Formula	Case	Method	Closest Mo···Mo contact within the cluster [angstrom]	Closest contact with a surface O atom [angstrom]	Cluster charge by Bader (QTAIM) partitioning [e]	sum of the Hirshfeld spin moments of the cluster atoms [μB]	Cluster–substrate binding energy excluding the relaxation of the detached cluster (positive = bound) [eV]
supported Mo_4 cluster on bare hex-La2O3(0001)	most stable three-dimensional or standing geometry	r2SCAN+rVV10	2.27	2.07	0.36	2.2	5.63
m-ZrO2(-111)-supported Mo_6 cluster (bare support)	energetically preferred flat adsorption geometry	r2SCAN+rVV10	2.12	2.04	0.93	0.1	7.98